Calculated properties

HSE06 on r2SCAN+rVV10 geometries predicts that ZrO2 in the tetragonal P42/nmc structure with Al replacing 6.25% of the cations and H replacing 3.12% of the anions (stress-free, Zr30Al2O62H2 SQS supercell, one configuration) (remark: not checked against measurements) has a highest occupied electronic level measured from that of the polar Pca2_1 structure, with energies lined up at the anions of 0.01 eV and a CBM position referenced to the CBM of the polar Pca21 phase, using anion alignment of 0.28 eV.

HSE06 on r2SCAN+rVV10 geometries predicts that Gd,F-codoped monoclinic ZrO2 (P21/c) with Gd on 12.5% of cation sites and F on 6.25% of anion sites (stress-free, Zr28Gd4O60F4 SQS supercell, one configuration) (remark: not checked against measurements; 4f levels left out) has a highest occupied electronic level measured from that of the polar Pca2_1 structure, with energies lined up at the anions of -0.02 eV and a CBM position referenced to the CBM of the polar Pca21 phase, using anion alignment of -0.17 eV.

HSE06 on r2SCAN+rVV10 geometries gives O-deficient, Gd-doped monoclinic Hf0.25Zr0.75O2 (P21/c), 12.5% of cation sites holding Gd and 3.12% of O sites empty for charge neutrality (stress-free, Zr21Hf7Gd4O62 SQS supercell, one configuration) (remark: not checked against measurements; the polar phase is strongly distorted; a more distorted form of the stress-free polar phase is lower; 4f levels left out) a highest occupied electronic level measured from that of the polar Pca2_1 structure, with energies lined up at the anions of -0.12 eV and a CBM position referenced to the CBM of the polar Pca21 phase, using anion alignment of -0.16 eV.